DFT results

We ran PBEsol on Al substituting for Si in Ge3Si3N8 in P-6 (1 in 6) and found that its lattice constant a is 7.892 Å, its lattice constant c is 3.006 Å, its mean distance from the doped site to its 4 nearest neighbours is 1.842 Å and its change in volume per atom is 1.760 %.
We ran r²SCAN on rhombohedral elemental antimony(0001) surface (7.4 Å film) and found that its surface energy is 0.16 J/m².
When Co2GeSi in C2/m is calculated with PBE, the density of states within about 0.2 eV of the Fermi level is 0.500 states/eV per atom.
We ran PBEsol on the (11-20) surface of Bi2Te3-type In2Te3 in R-3m (6.4 Å film) and found that its surface energy is 0.47 J/m².
When the (11-20) surface of Al3BAs4 in R3m (5.8 Å film) is calculated with HSE06, the computed smallest direct gap is 0.503 eV.
We ran PBEsol on Ag3PtAu2 in C2 and found that its volume is 16.4 Å³ per atom.
When O4RuTi(010) surface in Cmmm, no. 65 (10.0 Å film) is calculated with PBE, the density of states within about 0.2 eV of the Fermi level is 0.468 states/eV per atom, the spin polarisation near the Fermi level is -21.46 % and the largest spin moment on one atom is 0.870 μB.
When the (010) surface of TiNbB2 in Amm2 (6.5 Å film) is calculated with LDA (remark: doubtful: it includes the strain energy of another functional's geometry), the surface energy is 4.06 J/m².
When GaInO6Sc2 in Cm, no. 8 is calculated with MACE-MPA-0+D3(BJ) (machine-learned potential), the elastic Debye temperature is 435.4 K.
We ran HSE06 on ordered ZnSe0.5Te0.5(11-20) surface in P3m1, no. 156 (8.3 Å film) and found that its computed smallest direct gap is 2.902 eV. When bulk ZnSe0.5Te0.5 (alloy, F-43m) is measured, the band gap is 2.12 eV.
We ran PW91 on a neutral Si vacancy (site 1 of 4) in Ca3LaSi8 in P-4m2 (24-atom cell, from the pure elements) (remark: doubtful: it includes the strain energy of another functional's geometry) and found that its defect formation energy is 0.55 eV.
We ran PBEsol on CuAl2-type chromium diantimonide(101) surface (8.5 Å film) and found that its net moment is 0.74 μB per atom.
When TiW3(010) surface in Cmmm, no. 65 (6.7 Å film) is calculated with PBE, the density of states within about 0.2 eV of the Fermi level is 1.119 states/eV per atom.
We ran PBEsol on a neutral Al monovacancy (site 2 of 2) in Al3GaIn2P6 in Cm, no. 8 (36-atom cell) (remark: doubtful: the moment doesn't fit the electron count, so bands are partly filled on this k-mesh) and found that its net spin moment of the cell is 1.111 μB and its largest spin moment on one atom is 0.416 μB.
When AsLi2PZn2 in P-4m2, no. 115 is calculated with r²SCAN (remark: doubtful: it includes the strain energy of another functional's geometry), the energy of mixing from LiZnP and LiZnAs in the F-43m structure is 4.706 meV/atom.
When ZnZr2(100) surface in I4/mmm, no. 139 (6.6 Å film) is calculated with LDA (remark: doubtful: it includes the strain energy of another functional's geometry), the surface energy is 1.98 J/m².